DFT results

- Ba2VS4 [P21/m]: HSE03 largest spin moment on one atom 0.939 μB
- As2CuMg2O8 [P-1, triclinic]: HLE16 largest spin moment on one atom 0.511 μB
- sodium nickel dioxide (NaNiO2) [P21/c, monoclinic], (010) surface plane, 13.5 Å film: HSEsol largest spin moment on one atom 1.588 μB
- wurtzite gallium monoarsenide, point defect Sb(Ga), 1 in 18: LDA largest spin moment on one atom 0.000 μB